DD-RSH-CAM gives the In_B defect in h-BN (remark: this charge state isn't settled) an In–N nearest-neighbour bond length for charge +2 of 2.04 Å and a Δr(In) from the lattice site, q = +2 of 1.32 Å.

DD-RSH-CAM predicts that In on B's site in Al7BN8 (space group Cm) (an ordered alloy) has an In–N nearest-neighbour bond length for charge 0 of 2.12 Å, a Δr(In) from the lattice site, q = 0 of 0.09 Å, an In–N nearest-neighbour bond length for charge -2 of 2.20 Å and a Δr(In) from the lattice site, q = -2 of 0.21 Å.